{"compound": "Cs2ZnRu(CN)6", "space_group": "Fm-3m", "method": "DFT (r2SCAN)", "bulk modulus [GPa]": 62}